## β-Si3N4 [P63/m], Zn on Si's site, charge -1, spin 1/2, about Cs symmetry, nucleus: N with 2 Si at 1.74 Å and 1 Zn at 1.99 Å, with the most spin
DFT-HSE06 results
principal component of A(¹⁴N) with the smallest absolute value: -9.36 MHz
intermediate-magnitude principal value of the ¹⁴N hyperfine tensor: -9.92 MHz
¹⁴N HFC tensor principal value of greatest magnitude: 98.9 MHz
core polarisation term of the ¹⁴N isotropic HFCC: -35.9 MHz

## sinoite (Si₂N₂O), substitutional B impurity at the Si site (B(Si)), charge 0, spin 1/2, about C1 symmetry, nucleus: N with 3 Si at 1.71 to 1.75 Å, 2.83 Å from the atom with the most spin
DFT-HSE06 results
principal component of A(¹⁴N) with the smallest absolute value: 1.68 MHz
intermediate-magnitude principal value of the ¹⁴N hyperfine tensor: 1.78 MHz
¹⁴N HFC tensor principal value of greatest magnitude: 7.25 MHz
core polarisation term of the ¹⁴N isotropic HFCC: -1.68 MHz